First-principles data

Formula & Space group & Case & Functional & Result \\
\hline
Ta6SnSb & Pm-3, #200 & - & MS2 & density of states within about 0.4 eV of the Fermi level 0.830 states/eV per atom \\
B3N2As & I-4m2, #119 & -1% uniaxial strain along [100] & PBEsol & lattice constant c 12.17 Å; density 4.648 g/cm³; mean distance to the nearest neighbour 1.691 Å; shortest distance from As to its first shell of neighbours 1.951 Å; longest distance from As to its first shell of neighbours 1.957 Å; mean transverse strain 0.148 % \\